At the r2SCAN+rVV10 level, the reaction Mo(CO)2(NO)* + H2 → Mo(CO)(NO)(H2)* + CO on Cu2O(100) with 5.6 bridging OH per nm² (a model of copper's native oxide), carrying the product of O-H* + Mo(MeCp)(CO)2(NO) → O-Mo(CO)2(NO)* + MeCpH (1.43 nm² cell) (remark: the reference surface relaxed to a lower form; the surface rearranged as it relaxed) shows a Bader charge of the reacting Mo atom at the transition state of 1.55 e and a Bader charge of the reacting C atom at the transition state of 1.18 e.

At the transition-state theory on ωB97M-V//r2SCAN+rVV10 level, the reaction O-H* + HfCl4 → O-HfCl3* + HCl on aminated monoclinic HfO2(001), with 3.8 bridging NH2 and 3.8 bridging OH per nm² (1.06 nm² cell, gas at 10 Pa) (remark: not checked against measurements; the slab has a lower form) shows a Arrhenius activation energy of desorption of the gaseous product (250 °C) of 0.45 eV and a log10 of the rate constant of desorption of the gaseous product in s⁻¹ (250 °C) of 11.3.